Simulation summary

compound & space group & case & method & remark & result \\
\hline
IrO$_2$ & P4$_2$/mnm & Mg in solid solution, chemical potentials bounded by the elemental phases or spontaneous vacancy formation, competing compounds not considered & PBEsol on r2SCAN geometries & the same calculation in r2SCAN missed its lab check; this route is in doubt & equilibrium activation energy of diffusion by Ir vacancies, from its most stable site (Ir-rich) 7.99 eV; equilibrium activation energy of diffusion by Ir vacancies, from its most stable site (O-rich) 5.33 eV \\
IrSi & Pnma & Au in solid solution, chemical potentials bounded by the elemental phases or spontaneous vacancy formation, competing compounds not considered & optB86b-vdW on r2SCAN geometries & the same calculation in r2SCAN missed its lab check; this route is in doubt & equilibrium activation energy of diffusion by Ir vacancies, from its most stable site (Ir-rich) 4.47 eV; equilibrium activation energy of diffusion by Ir vacancies, from its most stable site (Si-rich) 3.18 eV \\